DFT results

DFT-HSE06 predicts that an In dangling bond (backed by two P and one O) near the interface of HfO2 on In-terminated InP(001) (0.9 Å into the InP from interface 2, the lower cation-terminated (001) face of InP against HfO2, total charge +1, reaction: In-H → bare In + H in a nearby bond) (remark: one path at one site in one model; an end point may not be fully relaxed; the path dips below its start; not checked against measurements) has an energy of the initial state relative to the neutral passivated site alone and a hole at the valence edge of InP of 0.08 eV.